tetragonal Ta₅W₄ [I4/mmm], (110) face, d_slab = 6.8 Å by DFT (r2SCAN) -> surface energy 2.99 J/m2
tetragonal In₂TaTi [P4/mmm] by OFR2 (remark: doubtful: it includes the strain energy of another functional's geometry) -> formation energy -0.04 eV atom⁻¹
Ca2GeS4 [Fddd], (001) surface, 11.3 Å film by rMS-RPBEl -> calculated smallest direct gap 2.606 eV
monoclinic AgAu₃Sb [C2/c] by vdW-DF-cx -> V/N 18.6 Å3/atom